{"compound": "Pb₂CdSn₃S₆", "space_group": "C2/m", "method": "SevenNet-l3i5 (machine-learned potential)", "Voigt–Reuss–Hill shear modulus [GPa]": 15.76, "Young's modulus E in the Hill approximation [GPa]": 40.25, "ν_VRH": 0.277, "longitudinal sound speed in the polycrystalline material [km/s]": 2.955, "v_t (polycrystal) [km/s]": 1.642, "elastic Debye temperature θ_D [K]": 185.1}
{"compound": "SrIr₂Zn", "space_group": "R-3m", "method": "SevenNet-l3i5 (machine-learned potential)", "Voigt–Reuss–Hill shear modulus [GPa]": 25.16, "Young's modulus E in the Hill approximation [GPa]": 67.54, "C11 [GPa]": 222.7, "C12 [GPa]": 106.1, "C13 [GPa]": -11.95, "C33 [GPa]": 115.6}
{"compound": "ordered Cd₀.₆Hg₀.₄Se", "space_group": "R3m", "system": "+1% biaxial strain parallel to (10-10)", "method": "PET-OMat-S (machine-learned potential)", "remark": "without LO-TO splitting", "maximum zone-center phonon frequency (no LO-TO splitting) [1/cm]": 175}
{"compound": "Ti₂S", "space_group": "P6₃/mmc", "method": "MACE-MPA-0 (machine-learned potential)", "lowest zone-center optical phonon frequency (negative if imaginary) [1/cm]": 97.60}
{"compound": "ordered ZnSn₀.₅Si₀.₅As₂", "space_group": "I-42m", "system": "+0.8% biaxial strain parallel to (001)", "method": "PET-OMAD-S (machine-learned potential)", "mean atomic volume [Å3/atom]": 23}
{"compound": "Sr₂Ni₂OSe₂F₂", "space_group": "I4/mmm", "system": "under 12 GPa", "method": "DFT (PBEsol)", "mean atomic volume [Å3/atom]": 14}
{"compound": "MoV₂S₆", "space_group": "R-3", "system": "keeping the MoSn₂S₆ lattice", "method": "HSE06 hybrid DFT", "density of electronic states g(E) within roughly 0.2 eV on either side of the Fermi level [states/eV per atom]": 0.502, "spin polarization P close to the Fermi level [%]": 99.19, "largest local spin magnetic moment μ_spin [μB]": 1.740}
{"compound": "Ti₂Ru₃Al", "space_group": "P4/mmm", "method": "DFT (PBEsol)", "formation enthalpy [eV atom⁻¹]": -0.8}